Calculated properties

At the GGA-PBEsol level, Ba6NO3F2 [C2/m] shows a density of states within about 0.4 eV of the Fermi level of 0.192 states/eV per atom, a shear modulus (Hill average) of 31.32 GPa, a Young's modulus (Hill average) of 80.75 GPa, a Poisson's ratio (Hill average) of 0.289, a longitudinal speed of sound in a polycrystal of 4.170 km/s and a transverse speed of sound in a polycrystal of 2.271 km/s.
At the r²SCAN level, ordered ZnS0.125Se0.875 [P3m1] shows a lattice constant a of 3.975 Å and a lattice constant c of 26.12 Å.
At the GGA-PBEsol level, Ti2ZnO(001) [Cmcm] (8.2 Å film) shows a surface energy of 1.54 J/m2.
According to MS1, a neutral Y-on-Sc antisite (site 4 of 5) in YSc5AlN7 [Cm] (28-atom cell) has a calculated widest gap near the Fermi level of 0.611 eV and a calculated gap between filled and empty levels of 0.611 eV.
According to r²SCAN, TiNb3Ga2 [Cmmm] (remark: doubtful: it includes the strain energy of another functional's geometry) has a formation energy of -0.30 eV/atom.
At the HSE level, the (001) surface of SrCu2In5 [C2/m] (12.1 Å film) shows a density of states within about 0.2 eV of the Fermi level of 0.331 states/eV per atom.
At the GGA-PBEsol level, cesium at the barium position (CsBa) (12-fold site) in Ba3SrNb2O9 [P-3m1] (1 in 9) shows a net spin moment of the cell of 0.998 μB.
According to HSE, La2RhSn4(110) [Amm2] (8.1 Å film) has a density of states within about 0.2 eV of the Fermi level of 0.511 states/eV per atom.
At the TM level, RhAs(100) [Pnma] (14.1 Å film) shows a density of states within about 0.2 eV of the Fermi level of 0.561 states/eV per atom.
At the GGA-PBEsol level, a (101) film of CaCu4Zn4 (about 11 Å thick (on the ordered crystal's own axes), with Au for the outermost Cu) shows a work function of 4.35 eV.
According to optB88-vdW, a (100) film of SrCa2Zn2 (about 9 Å thick (on the ordered crystal's own axes)) has a density of states within about 0.2 eV of the Fermi level of 0.985 states/eV per atom.
At the r²SCAN level, LaBiO4 [C2/c] shows an electron effective mass of 0.42 m_e.
At the DFT-LDA level, Sc2Mo2C3(001) [C2/m] (10.3 Å film) shows a work function of 3.86 eV.
According to HSE06+D3(BJ), iodine at the selenium position (I(Se)) (site 2 of 7) in ordered VPtS0.5Se3.5 [Pm] (1 in 14) has a net spin moment of the cell of 5 μB and a largest spin moment on one atom of 1.581 μB.
At the MS-PBEl level, CaMgGe [Pnma] (remark: doubtful: it includes the strain energy of another functional's geometry) shows a formation energy of -0.55 eV/atom.
At the r2SCAN+rVV10+SOC level, Sn3GeSi10 [R3m] shows a calculated gap between filled and empty levels of 0.121 eV.
According to r²SCAN, a neutral Nb vacancy in K2NbCl6 [P4/mnc] (36-atom cell) has a density of states within about 0.4 eV of the Fermi level of 0.497 states/eV per atom.
According to r²SCAN, Ta4IrCo(101) [P4/mcc] (7.8 Å film) has a work function of 4.41 eV.
At the r²SCAN level, gallium at the tin position (GaSn) in AgInSnTe4 [I-4] (1 in 5) shows a substitution energy of -0.04 eV.
At the HSE level, GdAgSi [P-62m] shows a magnetic moment of 2.35 μB/atom.
According to GGA-PBEsol, the (11-20) surface of NiAgCu4Al2 [R3m] (6.2 Å film) has a work function of 4.75 eV.
At the SevenNet-0 (machine-learned potential) level, VMn2Al5 [I4/mmm] (remark: doubtful: it relaxed to a cell whose proportions differ from the given one's by over 8%; without LO-TO splitting) shows a highest zone-center phonon of 307 cm-1.
According to r²SCAN, the neutral oxygen self-interstitial (O(i)) in Ca3MnNiO6 [R-3c] (44-atom cell, from the pure elements) (remark: not the ground state) has a formation energy of 1.36 eV.
At the TASK level, Rb2NaAs [P63/mmc] shows a calculated band gap of 1.71 eV.